Simulation summary

Q: What does r²SCAN+rVV10 give for Ga3Se4 (Pnnm, orthorhombic)?
A: The net spin moment is 0.00 μB per atom.